crystal & symmetry & case & theory & remark & substitutional energy [eV] \\
\hline
Pt₄SSe₅Te₂ & No. 156 & As atom occupying a Te lattice site (AsTe) (site 1 of 2), on 1 of 6 sublattice sites & optB88-vdW & doubtful: it includes the strain energy of another functional's geometry & 0.0 \\
Pd₅BiSe₂ (palladium bismuth selenide) & - & In atom occupying a Bi lattice site (InBi) in a sheet, on 1 of 4 sublattice sites & r²SCAN & doubtful & -1.3 \\
NiAs-type ScTe & No. 194 & Hf atom occupying a Sc lattice site (HfSc), on 1 of 24 sublattice sites & MACE-MPA-0 (machine-learned potential) & - & 1.4 \\
Heusler MgNi₂Sb & - & Ge atom occupying a Sb lattice site (GeSb), on 1 of 8 sublattice sites & PET-MAD-S 1.6 (machine-learned potential) & - & -0.2 \\
Ba2VO4 & P21/c & Se substituting for O (site 3 of 4), 1 in 16 & HSE & doubtful: it includes the strain energy of another functional's geometry & 2.8 \\
Ca4MgAu & F-43m & Li substituting for Mg, 1 in 4 & r²SCAN & - & 0.2 \\
epsilon-In₂S₃ & - & Sb atom occupying a S lattice site (SbS), on 1 of 24 sublattice sites & PET-OMat-S (machine-learned potential) & - & 2.2 \\
Ti-Ta-Mo-Ru compound TiTaMoRu & No. 216 & Bi atom occupying a Ta lattice site (BiTa), on 1 of 8 sublattice sites & r²SCAN & - & 2.3 \\
Sc-Fe-Pt compound Sc₂FePt & No. 225 & Ni atom occupying a Fe lattice site (NiFe), on 1 of 8 sublattice sites & r²SCAN & doubtful & -2.4 \\
Ti10Ga3As3 & P-62m & Hf substituting for Ti (next to 2 As, 3 Ga and 10 Ti), 1 in 20 & r2SCAN+rVV10 & - & -0.1 \\
Y-Au-Ga compound Y₃Au₇Ga₄ & No. 2 & Si atom occupying a Ga lattice site (SiGa) (5-fold site), on 1 of 8 sublattice sites & PET-MAD-S 1.6 (machine-learned potential) & - & 0.1 \\
Sc2Ir5P2 & P4/mmm & Au substituting for Ir (14-fold site), 1 in 20 & SevenNet-0 (machine-learned potential) & - & -0.2 \\